First-principles data

compound	space group	case	functional	remark	result
baddeleyite-type HfO₂	-	calcium incorporated on the hafnium sublattice neighboring interstitial hydrogen (Ca_Hf–Hᵢ), most stable geometry for each charge state	DD-r2SCAN	the pair may not be bound; not checked against measurements	relaxation volume (charge -3, Fermi level at the valence band top) 15.1 Å³; relaxation volume (charge -3, Fermi level at the conduction band bottom) 11.4 Å³; slope of the formation energy with tensile biaxial strain in the (001) plane (charge -3, Fermi level at the valence band top) -247 meV/%; slope of the formation energy with tensile strain under uniaxial stress along [100] (charge -3, Fermi level at the valence band top) -204 meV/%
alpha-Al2O3	R-3c	Hf on Al's site next to Mg on Al's site, in its lowest form at each charge	DD-r2SCAN	not checked against measurements	relaxation volume (charge +1, Fermi level at the valence band top) 15.4 Å³; relaxation volume (charge +1, Fermi level at the conduction band bottom) 23.4 Å³